Simulation summary

formula, symmetry, system, theory, calculated band gap [eV], measured
BiSc₃SbTe, "P2/c, monoclinic", 2 + 2 superlattice, vdW-DF3-opt1, 0.00, -
magnesium telluride, "Fm3̄m, cubic", -, TPSS, 0.68, "MgTe (zincblende, F-43m): band gap 3.4 eV (direct, low temperature)"
alpha-ThSi2-type calcium disilicide, -, -, PBEsol, 0.00, "band gap 0 eV (α-ThSi2 type, a metal, no gap)"
V2RuPt, Pmmm, 1 + 1 superlattice, vdW-DF-cx, 0.00, -
Rb2TiCl5, P4/mmm, -, rMS-RPBEl, 0.00, -
CuNb₅, "Cmmm, orthorhombic", -, WC, 0.00, -
Ba₂KRbP₂, "P4̄m2, tetragonal", 2 + 2 superlattice, HSE06, 1.67, -
dichromium phosphide, "Fm3̄m, cubic", -, PBEsol+DMFT, 0.00, -
SrBaSe₄Te₂, "P4̄, tetragonal", 1 + 1 superlattice, HSE06, 1.84, -
CuLiBa₂As₂, "C2/m, monoclinic", 1 + 1 superlattice, r²SCAN-L, 0.48, -
ThPbS3, P21/m, -, HSE06, 1.81, -
InAu, "Pnma, orthorhombic", -, HSE06, 0.00, "InAu (phase not stated): band gap 0 eV (a metal, no gap)"
scandium nitride, "P4₂/mnm, tetragonal", -, HSE06, 3.22, ScN (Fm-3m): band gap 0.9 eV
Ni₂SrBaS₆, "P6̄m2, hexagonal", 1 + 1 superlattice, OFR2, 0.00, -
GaInZn₂Ag₂, "Pm, monoclinic", -, HSEsol, 0.00, -
MgSr₃Se₂S₂, "P4mm, tetragonal", 2 + 2 superlattice, DD-r²SCANH, 3.59, -
KInSb, C2/m, -, HSE06, 0.51, -
LiRuSc₂, "Fm3̄m, cubic", -, HSE06, 0.00, -
AuAgGeO₂, "C2/c, monoclinic", -, TASK, 1.64, -
AlTaSi, "P2₁/m, monoclinic", 4 + 4 superlattice, TM, 0.00, -
PtNiTiSc₃, "Pmma, orthorhombic", 2 + 2 superlattice, WC, 0.00, -
PdAu4, Immm, -, HSE06, 0.00, -
Ga₂CoIr₂FeMn₂, "P4̄m2, tetragonal", -, HISS, 0.00, -
Fr2ZnCdAs2, P-6m2, 1 + 1 superlattice, r2SCAN, 0.00, -
NiCo₂Ru₃, "P3m1, trigonal", -, HSE06, 0.00, -
palladium ditelluride, "P3̄m1, trigonal", -, HSE06+D3(BJ), 0.00, "band gap 0 eV (C6, a metal, no gap)"
Rh₄ZrY₃, "P4/mmm, tetragonal", -, MS2, 0.00, -
Zr8NiPtGa2, P422, -, HSE06, 0.00, -
germanium disulfide, "I4̄2d, tetragonal", -, HSE06, 3.84, GeS2 (phase not stated): band gap 3.4 eV
MgNbFeCo, P4/nmm, 1 + 1 superlattice, PBEsol, 0.00, -
InZnPO, "Pmc2₁, orthorhombic", -, r2SCAN, 0.00, -
Ti6MoFe, Pm-3, -, LDA, 0.00, -